Simulation summary

Compound & Case & Method & Remark & Segregation energy from the same defect in bulk HfO2 (negative if bound) [eV] \\
\hline
diffusion of V_O along the (101) twin interface in monoclinic-phase HfO$_2$ & charge state 0 & DD-PBE0 & the same calculation in r2SCAN missed its lab check; not relaxed in its magnetic state & -0.82 \\